Calculated properties

We ran HISS on a single N-for-O substitution in amorphous-phase InGaZnO4 (remark: a learned potential made the glass; not checked against measurements, and a related check on crystals missed) and found that its standard deviation over sites of the reaction energy of filling the O vacancy (from ½N2, charge 0 when empty and -1 when filled, Fermi level at the conduction band minimum) is 0.47 eV and its standard deviation over sites of the reaction energy of filling the O vacancy (from ½N2, charge +2 when empty and -1 when filled, Fermi level at the conduction band minimum) is 0.72 eV.